Computed values

non-crystalline In–Ga–Zn oxide with [In]:[Ga]:[Zn] = 2:1:1, In atom (bonded to 6 O; 3.32 Å from the defect) at interstitial H (charge -1; as a hydroxyl; nearest metals Ga at 2.5 Å, Ga at 2.6 Å, In at 2.8 Å, Ga at 3.1 Å and Ga at 3.1 Å); HSE06 on r²SCAN geometries (remark: such values missed their lab check, which had only other elements; a learned potential made the glass; it may ionize in a larger cell; metals trap two of the electrons, and in HSE06 such forms are almost never as stable as charge +1; includes a lasting rearrangement of the glass; the sign means little, as η is near 1); quadrupole coupling constant C_Q of ¹¹⁵In 71 MHz
amorphous InGaZnO4, In atom (neighbours O at 2.11, 2.15, 2.21 and 2.37 Å; H at 1.73 Å; nearest metal Zn at 3.06 Å; 1.73 Å from the defect) at interstitial H (charge -1; as H on metal; nearest metals In at 1.7 Å, Ga at 2.4 Å, In at 2.6 Å, In at 3.1 Å and In at 3.2 Å); LAK on r²SCAN geometries (remark: such values missed their lab check, which had only other elements; a learned potential made the glass; usually not the lowest form at this charge); quadrupole coupling constant C_Q of ¹¹⁵In -337 MHz; η_Q 0.59
non-crystalline In–Ga–Zn oxide with [In]:[Ga]:[Zn] = 4:1:1, In atom (bonded to 5 O; 3.85 Å from the defect) at interstitial H (charge -1; as H on metal; nearest metals In at 1.9 Å, In at 2.1 Å, In at 2.9 Å, In at 3.0 Å and Zn at 3.4 Å); LAK on r²SCAN geometries (remark: such values missed their lab check, which had only other elements; a learned potential made the glass; usually not the lowest form at this charge); quadrupole coupling constant C_Q of ¹¹⁵In -138 MHz
amorphous indium zinc oxide with an atomic In:Zn ratio of 1:3, In atom (bonded to 6 O; to 5 O without the defect; 2.48 Å from the defect) at interstitial H (charge +1; as a hydroxyl; nearest metals Zn at 2.3 Å, In at 2.5 Å, Zn at 2.7 Å, Zn at 2.7 Å and Zn at 2.8 Å); HSE06 on r²SCAN geometries (remark: such values missed their lab check, which had only other elements; a learned potential made the glass; includes a lasting rearrangement of the glass); quadrupole coupling constant C_Q of ¹¹⁵In -265 MHz
amorphous In-Ga-Zn oxide (In:Ga:Zn = 4:2:3), In atom (with a share of the trapped electrons; neighbours O at 2.12, 2.16, 2.18 and 2.20 Å; nearest metal In at 3.09 Å; 2.07 Å from the defect) at an O vacancy (charge 0; the missing O was bonded to 3 In and 1 Zn; nearest metals In at 1.7 Å, In at 2.1 Å, Zn at 2.4 Å, In at 2.7 Å and Zn at 3.1 Å); HSE06 on r²SCAN geometries (remark: such values missed their lab check, which had only other elements; a learned potential made the glass; it may ionize in a larger cell); quadrupole coupling constant C_Q of ¹¹⁵In 270 MHz; η_Q 0.63
amorphous In2O3, In atom (bonded to 5 O at 2.05 to 2.21 Å), defect-free, quenched sample 1; r²SCAN (remark: such values missed their lab check, which had only other elements; a learned potential made the glass; the sign means little, as η is near 1); quadrupole coupling constant C_Q of ¹¹⁵In 157 MHz; η_Q 0.99
amorphous In-Ga-Zn oxide (In:Ga:Zn = 2:1:2), In atom (bonded to 6 O at 2.14 to 2.37 Å), defect-free, quenched sample 4; r²SCAN with semicore states (remark: such values missed their lab check, which had only other elements; a learned potential made the glass); quadrupole coupling constant C_Q of ¹¹⁵In 172 MHz
non-crystalline In–Ga–Zn oxide with [In]:[Ga]:[Zn] = 5:1:3, In atom (bonded to 6 O; 2.52 Å from the defect) at interstitial H (charge +1; as a hydroxyl; nearest metals Zn at 2.2 Å, Ga at 2.4 Å, In at 2.5 Å, In at 2.8 Å and In at 2.9 Å); r²SCAN (remark: such values missed their lab check, which had only other elements; a learned potential made the glass); quadrupole coupling constant C_Q of ¹¹⁵In -140 MHz; η_Q 0.63